Simulation summary

[SevenNet-0 (machine-learned potential)] SrCoSb (space group P63/mmc), on the lattice of SrPdSb: compression modulus = 34 GPa
[WC] ordered Hf0.75Ti0.25O2 (space group R-3m), 16 GPa: m_h* (harmonic average over directions) = 0.737 m0
[GGA-PBEsol] delafossite AgInO2 (space group R-3m), under biaxial strain of -3% in the (11-20) plane, other dimensions fixed: energy difference ΔE with respect to the unstrained lattice = 31.11 meV/atom, ⟨σ_∥⟩ (tension positive) = -11.82 GPa
[HSE06+D3] C10H8As3O6Nb (space group C2): average volume per atom = 14 Å^3/atom
[MACE-MPA-0 (machine-learned potential)] Ca2LiGe3Al4 (space group P-4m2): compression modulus = 48 GPa
[GW (G0W0 from PBE)] ordered Ga0.8Al0.2As (space group I-4): theoretical direct band gap = 1.560 eV; vs experiment: Ga0.8Al0.2As (alloy, F-43m): band gap = 1.76 eV (film, low temperature, -400 mV bias, photocurrent onset)
[HSEsol+SOC] TaSe2 (space group Fmm2), ε_biax = +2% in the (010) plane: theoretical energy band gap = 0.0 eV; vs experiment: unstrained TaSe2 (2H, P63/mmc): band gap = 0 eV (a metal, no gap)
[MACE-MPA-0 (machine-learned potential)] ordered In0.25Al0.75As0.25P0.25Sb0.5 (space group I212121): average volume per atom = 27 Å^3/atom